B3LYP-D4/C-PCM run on the first intermediate in the aqueous cleavage of the Ge-Si bond of GeH(SiH3)(OH)-SiH3 (a cluster model of SiGe) by water (helped by H3PO4), 3 further explicit waters, etchant at 1 mol/L, direct path with no adduct; at this point: with the bond broken and a new group on the center finished: germanium–silicon separation along the bond to the leaving group = 4.078 Å
B3LYP-D4/C-PCM run on TS2 of H₂O₂-mediated oxidation of the Ge-Si bond in the GeH(OH)₂-SiH₃ cluster (SiGe model) in aqueous solution, 3 further explicit waters, etchant at 1 mol/L, multistep oxidation; at this point: Ge-Si breaks finished: germanium–silicon separation along the bond to the leaving group = 2.811 Å, magnitude of the imaginary vibrational frequency = 70 cm⁻¹
B3LYP-D4/C-PCM run on the second transition state in the aqueous cleavage of the Ge-Si bond of GeH(OH)2-SiH3 (a cluster model of SiGe) by F⁻ with NH4⁺, 3 further explicit waters, etchant at 1 mol/L, its parts already together, associative path; at this point: Ge-Si breaks finished: germanium–silicon separation along the bond to the leaving group = 3.545 Å, magnitude of the imaginary vibrational frequency = 84 cm⁻¹
B3LYP-D4/C-PCM run on hydrolytic transition state of the Ge-Si bond of cluster GeH₂(SiH₃)-SiH₃ (SiGe model) in water, 1 further explicit water, in pure water, direct path with no adduct; at this point: Ge-O forms, Ge-Si breaks and H transfer finished: germanium–silicon separation along the bond to the leaving group = 3.066 Å, magnitude of the imaginary vibrational frequency = 179 cm⁻¹, bond-forming Ge–O distance = 2.007 Å, bond angle between the attacking and departing groups = 76 deg